optB88-vdW//rev-vdW-DF2 run on formation of CH2* and O* from HCHO* on the Mo(110) slab with EtCp preadsorbed at a surface density of 2.3 nm⁻², slab area 1.75 × 10⁻¹⁴ cm² per cell (remark: the same calculation in rev-vdW-DF2 missed its lab check on clean surfaces' barriers; any barrier to entering the layer is left out) finished: transition-state energy relative to the gas-phase reactant = -1.85 eV
RPBE//rev-vdW-DF2 run on the reaction Ru(acac)3* → Ru(CH3C(O)CHC(CH2)O)(acac)2* + H* on Ru(10-15) precovered with 5.9 CO per nm², 1.69 nm² cell, acac: acetylacetonate (remark: any barrier to entering the layer is left out) finished: transition-state energy relative to the gas-phase reactant = 2.44 eV
RPBE//rev-vdW-DF2 run on reaction Rh(CH2CHCHCH2)(Cp)* → Rh(cyclo[CCHCHCHCH])(CH2CHCHCH2)* + H* on Rh(100) (remark: it probably has a faster way to split) finished: transition-state energy relative to the gas-phase reactant = -0.73 eV
RPBE//rev-vdW-DF2 run on the reaction H2O2* → OOH* + H* on Ir(111) precovered with 1.9 (MeCp) per nm², 1.61 nm² cell (remark: any barrier to entering the layer is left out) finished: transition-state energy relative to the gas-phase reactant = 0.50 eV
RPBE//rev-vdW-DF2 run on SiHCl3* dissociation to SiCl3* + H* on the (110) face of Si-terminated Mo3Si carrying 3.7 PF3 per nm², slab area 1.35 × 10⁻¹⁴ cm² per cell (remark: any barrier to entering the layer is left out) finished: transition-state energy relative to the gas-phase reactant = 1.39 eV
RPBE//rev-vdW-DF2 run on surface reaction Si3H8* → SiH3SiHSiH3* + H* over PtSi(011), Si-terminated, axes b < a < c, with a preadsorbed Si density of 15.8 per nm², slab area 1.58 × 10⁻¹⁴ cm² per cell (remark: the surface itself rearranges; the search may have missed a lower arrangement of the layer) finished: transition-state energy relative to the gas-phase reactant = 1.01 eV, change in transition-state energy from the clean surface, with both energies relative to the gas = 0.52 eV
r²SCAN+rVV10//rev-vdW-DF2 run on reaction Cu(P(CH3)3)(acac)* → Cu(CH3C(O)CHC(CH2)O)(P(CH3)3)* + H* on Al-terminated θ-CuAl2(001) precovered with 21.9 Cu per nm², 1.83 nm² cell, acac: acetylacetonate (remark: the same calculation in rev-vdW-DF2 missed its lab check on clean surfaces' barriers; the surface itself rearranges; counts from the reactant's rearranged layer; the top may be too high, as its layer is in a higher form than the reactant's; the layer is metastable) finished: transition-state energy relative to the gas-phase reactant = -2.53 eV
RPBE//rev-vdW-DF2 run on SiH4(a) → SiH3(a) + H(a) on Si-terminated TaSi2(10-12) predosed to a coverage of 19.6 F atoms/nm², slab area 1.53 × 10⁻¹⁴ cm² per cell (remark: the layer has a lower arrangement that the search missed; the surface itself rearranges; may include a further rebuilding of the surface; only an estimate, as no saddle converged; a reactant or product has no intact minimum) finished: transition-state energy relative to the gas-phase reactant = 2.97 eV